DFT results

PdPtTe2Se2 (P21/c), (010) face, thickness t = 6.5 Å / TASK / electron affinity 4.94 eV
orthorhombic stannous sulfide (Pnma), rhenium substituting for tin, 1 in every 16 substituted / TM / calculated gap between filled and empty levels 0.025 eV
GaFrP (Immm), neutral Ga(P) center, simulation box of 30 atoms / r2SCAN / mean outward shift of the defect site's first shell of neighbours 0.180 Å / largest shift of a host atom 0.250 Å
SnCu2S3 (Imm2), (010) face, thickness t = 5.7 Å / HSE06 / electron affinity 4.39 eV